[r2SCAN meta-GGA] La₂Ag₄TlCd (space group P4/mmm): N(E) within ~0.2 eV of E_F = 0.656 states/eV per atom
[PBE+U] CuPbO₂ (space group P4mm), at 3 GPa (remark: doubtful): N(E) within ~0.2 eV of E_F = 0.357 states/eV per atom
[PBE+D3(BJ)] Mo₄S₃ (space group R-3m): N(E) within ~0.2 eV of E_F = 0.711 states/eV per atom
[DFT-LDA] NiMn (space group R-3m), -1.5% biaxial strain in the (0001) plane: N(E) within ~0.2 eV of E_F = 1.582 states/eV per atom, average Fermi velocity = 2.935 10⁵ m/s, E(ε) − E(0) = 9.949 meV atom⁻¹, mean in-plane stress σ_∥ (positive = tensile) = -10.88 GPa
[DFT (PBE)] copper indium oxide (space group P4mm), at 16 GPa: N(E) within ~0.2 eV of E_F = 0.256 states/eV per atom, average Fermi velocity = 6.222 10⁵ m/s
[DFT (PBEsol)] Ti2CN (space group P4/mmm), at 2 GPa: N(E) within ~0.2 eV of E_F = 0.307 states/eV per atom, average Fermi velocity = 6.110 10⁵ m/s
[DFT (PBE)] titanium monosilicide (space group Cmmm), started as Cmmm: N(E) within ~0.2 eV of E_F = 0.564 states/eV per atom
[r2SCAN meta-GGA] Nb₂ZrTi₂N₅ (space group Cm): N(E) within ~0.2 eV of E_F = 0.388 states/eV per atom
[RPBE] CuPt-type Ga₂AsSb, -2.25% biaxial strain in the (0001) plane: N(E) within ~0.2 eV of E_F = 0.017 states/eV per atom
[LDA (VWN)] LaCu₄Ni (space group Cmmm), -3% biaxial strain in the (001) plane: N(E) within ~0.2 eV of E_F = 0.532 states/eV per atom
[LDA (VWN)] CaBeTiPb₂ (space group P4/nmm): N(E) within ~0.2 eV of E_F = 0.820 states/eV per atom, electron spin polarization in an energy window around E_F = -16.83 %, largest local spin magnetic moment μ_spin = 0.751 μB
[DFT (PBEsol)] Ba₂PbSnO₆ (space group P4/mmm), -1.5% uniaxial strain along [100] (remark: doubtful): N(E) within ~0.2 eV of E_F = 0.041 states/eV per atom
[r2SCAN meta-GGA] Au₂Cu₂In₃Sn (space group Pmm2): N(E) within ~0.2 eV of E_F = 0.304 states/eV per atom
[LAK] CdMgPt₄ (space group P-6): N(E) within ~0.2 eV of E_F = 0.437 states/eV per atom
[WC] AgCuPdAl (space group F-43m): N(E) within ~0.2 eV of E_F = 0.324 states/eV per atom, average Fermi velocity = 10.81 10⁵ m/s
[DFT (PBEsol)] GaSnP2 (space group R-3m), at 7.5 GPa: N(E) within ~0.2 eV of E_F = 0.286 states/eV per atom, average Fermi velocity = 10.09 10⁵ m/s